First-principles data

Calculations on a neutral oxygen vacancy (VO) in BaCuO2 (P3_121, #152) (calculated in a cell of 36 atoms) with PBEsol yield a density of states within about 0.4 eV of the Fermi level of 0.576 states/eV per atom.
Calculations on a neutral carbon vacancy (VC) in Sc2CS (R-3m, #166) (calculated in a cell of 28 atoms) with r²SCAN yield a density of states within about 0.4 eV of the Fermi level of 0.212 states/eV per atom.